Sn<sub>2</sub>CoAuPd (space group P3m1) / MS1 / calculated band-gap energy 0.0 eV
Zn<sub>2</sub>In<sub>2</sub>MgSr (space group P-3m1) / DFT-r2SCAN / ρ<sub>calc</sub> 5.516 g cm⁻³ / average nearest-neighbor distance 2.875 Å / unit-cell parameter a 4.628 Å / cell length c 7.664 Å / mean bond length between the In site and its 7 nearest neighbours 2.936 Å